First-principles data

When the ligand transfer F* + TiCl4 → Cl* + TiFCl3, which hands Cl to a top Al atom (originally bonded to 4 F and 2 O) on non-crystalline AlOF (A = 1.39 nm² per surface cell) is calculated with HSE06-D3(BJ)//r²SCAN+rVV10 (remark: not checked against measurements; one site of one small amorphous model; the starting site has a lower form), the adsorption energy of the unreacted molecule (negative = exothermic) is -1.65 eV, the reaction energy before product desorption, relative to the separated reactants is -0.65 eV and the E<sub>rxn</sub> for the most stable form of the surface found, isolated reactants to isolated products is 0.05 eV.

When a surface W atom (bonded to 10 W, and to Cl of the adsorbate; level with the adsorbate-free surface's top heavy atom; one of 2 alike) beside reacted MoO2Cl2 (split into ClMoO2 (on W) and Cl (on W)) on bare W(110) (coverage 0.88 per nm²) is calculated with r²SCAN on r²SCAN+rVV10 geometries (remark: other products may be lower), the ground-state QTAIM charge of W is 0.14 e, the W Bader charge (core-hole state, incl. hole charge) is -0.43 e and the initial-state ΔBE(W 4f7/2) range across like atoms (max − min) is 0.10 eV.

We ran ωB97M-V//ωB97X-D3(BJ) on formation of the O⁺ fragment ion from gaseous CrO(OH)⁺ by neutral loss of Cr(OH) (remark: not checked against measurements) and found that its energy change on dissociation at 0 K is 10.13 eV.

When CH<sub>2</sub>CC* on mixed Ru/Si-terminated RuSi(110) (CsCl structure) is calculated with RPBE//rev-vdW-DF2 (remark: the same calculation in rev-vdW-DF2 missed its lab check), the formation energy w.r.t. CH<sub>4</sub>(g) + H<sub>2</sub>(g) is 5.18 eV.

We ran r²SCAN-D4/SMD//B3LYP-D4 with 12 explicit outer waters on the aqueous equilibrium [Ga(C2O4)(H2O)4]⁺ ⇌ [Ga(C2O4)(OH)(H2O)3] + H⁺ (ligand, in any protonation state: oxalate) (remark: the same calculation in ωB97M-V/SMD missed its lab check; the method's mean absolute error on like measurements is 2.6 log units) and found that its dissociation constant (pKa, 25 °C) is 2.9.

We ran r²SCAN+rVV10 on the reaction [C5H7O2]* + RuO4 → [C5H7O2]O2RuO2* at a full inhibitor layer of acetylacetone (enol) (bound by Hacac + NH2* → C5H7O2* + NH3; 3.4 per nm²), less one molecule per cell, on amorphous Si<sub>3</sub>N<sub>4</sub>, surface groups: 4.3 NH<sub>2</sub>/nm² + 4.3 NH/nm² (slab cell with a surface area of 1.16 nm²) (remark: not checked against measurements; its edge-sharing tetrahedra may be unusually reactive; one patch of a glass that a learned potential made; the slab has a lower form) and found that its final-state energy with products adsorbed, relative to reactants at infinite separation is -1.77 eV.

When the reaction CN* → C* + N* on Al/Rh-terminated RhAl(110) is calculated with RPBE//rev-vdW-DF2, the activation barrier relative to the adsorbed reactant is 2.84 eV.

We ran DD-PBE0 on r²SCAN+rVV10 geometries on perovskite SrTiO3 with 1 Sc for Ti and 1 Ta for Ti in 8 formula units (lowest arrangement found, stress-free, space group P1) (remark: not checked against measurements; functionals give different space groups) and found that its calculated energy gap is 3.51 eV.

When one In interstitial in carbon-doped oxide (SiCOH) with a methyl-to-Si ratio of 1/3 (ε<sub>F</sub> = E<sub>g</sub>/2, referenced to the VBM) is calculated with r²SCAN+rVV10 on r²SCAN geometries (remark: not checked against measurements; the glass is a bond-switching model), the minimum-energy charge state q is 1 e.

When the gas-phase oxidative addition Rh(C2H4)Cp + NH3 → RhH(C2H4)(NH2)Cp is calculated with ωB97X-D3(BJ), the r(N···H) in the product (cleaved bond) is 2.29 Å, the Mayer bond index for the cleaved N-H bond in the product is 0.04, the Rh-N distance in the product (new bond) is 2.04 Å, the MBO of the newly formed Rh–N bond in the product is 0.90, the Rh-H distance in the product (new bond) is 1.53 Å and the MBO of the newly formed Rh–H bond in the product is 0.82.

We ran PBE0-D3(BJ)//ωB97X-D3(BJ) on the reactant-side complex (gas-phase protolysis, HfCl<sub>4</sub> + H<sub>2</sub>O<sub>2</sub> → Hf(OOH)Cl<sub>3</sub> + HCl) (S = 0) (remark: not checked against measurements) and found that its H(298 K) − ΣH(free reactants, 298 K) is -57.8 kJ/mol.

We ran ωB97M(2)//PBE0-D3(BJ) on the gas-phase reaction PH2(nPr) → PH + C3H8 (remark: not checked against measurements) and found that its enthalpy of reaction at 298 K is 195.1 kJ/mol.